Computed values

When a vacancy on the gallium sublattice (V_{Ga}) in orthorhombic AgGaS2 is calculated with r2SCAN with HSE06 band edges (remark: further charges may be stable), the trap level E_t − E_v (2+/+) is 0.27 eV, the trap depth E_c − E_t (2+/+) is 2.11 eV, the trap level E_t − E_v (+/-) is 0.87 eV, the trap depth E_c − E_t (+/-) is 1.52 eV, the trap level E_t − E_v (-/2-) is 1.39 eV and the trap depth E_c − E_t (-/2-) is 1.00 eV.
We ran HSE on substitutional antimony on the selenium site (Sb_{Se}) in Ga2TeSe4 in I4/m, #87 and found that its trap level E_t − E_v (+/0) is 0.28 eV, its trap depth E_c − E_t (+/0) is 1.92 eV, its trap level E_t − E_v (0/-) is 0.53 eV and its trap depth E_c − E_t (0/-) is 1.67 eV.